Calculated properties

wurtzite AlN co-doped with Mg (16.7% of cation sites) and Si (16.7% of cation sites), (0001) layer under equibiaxial strain of +2%, one Al32Mg8Si8N48 special quasi-random cell, domain-wall-free polarity inversion through the h-BN-like layered structure
functional: r2SCAN+rVV10
average anion displacement during polarization switching, measured against the cations: 1.104 Å
average dynamical charge per anion along the switching path: -3.04 e

polar orthorhombic (Pca21) ZrO2 with In on 6.25% of the cation sites and compensating vacancies on 1.56% of the O sites, (001) film with ε_xx = ε_yy = 0% in the film plane, one Zr30In2O63 SQS supercell, homogeneous reversal via space group Pbcm, O atoms traversing the cation planes
functional: r2SCAN+rVV10
average anion displacement during polarization switching, measured against the cations: 0.718 Å
average dynamical charge per anion along the switching path: -2.02 e

wurtzite GaN alloyed with Lu at 33.3% of the cation sites, (0001) layer under equibiaxial strain of -2%, one Ga32Lu16N48 special quasi-random cell, domain-wall-free polarity inversion through the h-BN-like layered structure
functional: r2SCAN+rVV10
average anion displacement during polarization switching, measured against the cations: 1.305 Å
average dynamical charge per anion along the switching path: -2.93 e

Hf0.5Zr0.5O2:N,F in the polar Pca21 orthorhombic phase, 1.56% N and 1.56% F anion-site substitution, zero stress, one Hf16Zr16O62NF SQS supercell, coherent switching, oxygen moving across the cation planes, Pbcm pathway
functional: r2SCAN+rVV10
average anion displacement during polarization switching, measured against the cations: 0.698 Å
average dynamical charge per anion along the switching path: -2.00 e

wurtzite GaN with Mg on 16.7% of the cation sites and Ta on 8.33% of the cation sites, stress-free, one quasi-random Ga36Mg8Ta4N48 cell, uniform polarization reversal through the layered hexagonal structure
functional: r2SCAN+rVV10
average anion displacement during polarization switching, measured against the cations: 1.260 Å
average dynamical charge per anion along the switching path: -3.01 e

La,Gd-codoped polar orthorhombic (Pca2_1) Hf0.5Zr0.5O2 with La on 3.12% and Gd on 3.12% of the cation sites and compensating vacancies on 1.56% of the O sites, unstressed, one Hf15Zr15LaGdO63 SQS, uniform polarization inversion, polar → tetragonal → reversed polar
functional: r2SCAN+rVV10
average anion displacement during polarization switching, measured against the cations: 0.528 Å
average dynamical charge per anion along the switching path: -1.96 e

polar orthorhombic (Pca21) ZrO2 with La on 6.25% of the cation sites and W on 3.12% of the cation sites, stress-free, one quasi-random Zr29La2WO64 cell, uniform polarization reversal through the tetragonal structure
functional: r2SCAN+rVV10
average anion displacement during polarization switching, measured against the cations: 0.557 Å
average dynamical charge per anion along the switching path: -1.97 e

polar orthorhombic (Pca21) Hf0.5Zr0.5O2 with Be on 3.12% of the cation sites and compensating vacancies on 1.56% of the O sites, (111) film at -2% biaxial strain, one quasi-random Zr16Hf15BeO63 cell, uniform polarization reversal with oxygen crossing the cation planes, through Pbcm
functional: r2SCAN+rVV10
average anion displacement during polarization switching, measured against the cations: 0.658 Å
average dynamical charge per anion along the switching path: -1.99 e

FE o-phase HfO2 (Pca2_1) containing clusters of adjacent substitutional La atoms (12.5% of cations) and compensating O vacancies (3.12% of O sites), stress: 0, cell: Hf28La4O62, polarization switching: homogeneous, path: via tetragonal
functional: r2SCAN+rVV10
remark: the polar phase is strongly distorted
average anion displacement during polarization switching, measured against the cations: 0.432 Å
average dynamical charge per anion along the switching path: -2.01 e

cation-deficient wurtzite ZnO with 4.17% of cation sites vacant to compensate Hf on 4.17% of cation sites, zero stress, single Zn44Hf2O48 SQS, homogeneous polarization switching via the nonpolar h-BN-like phase
functional: r2SCAN+rVV10
average anion displacement during polarization switching, measured against the cations: 1.138 Å
average dynamical charge per anion along the switching path: -1.97 e

Al- and W-codoped o-Hf0.5Zr0.5O2 (Pca2₁), Al at 6.25% and W at 3.12% of the cation sublattice, unstressed, one Zr15Hf14Al2WO64 SQS, uniform polarization inversion, polar → tetragonal → reversed polar
functional: r2SCAN+rVV10
remark: the tetragonal structure is distorted
average anion displacement during polarization switching, measured against the cations: 0.508 Å
average dynamical charge per anion along the switching path: -1.95 e

HfO2:(La,H) in the polar Pca2₁ phase, 6.25% cation-site La and 3.12% anion-site H, zero stress, one Hf30La2O62H2 SQS supercell, coherent switching, oxygen moving across the cation planes, Pbcm pathway
functional: r2SCAN+rVV10
average anion displacement during polarization switching, measured against the cations: 0.710 Å
average dynamical charge per anion along the switching path: -1.97 e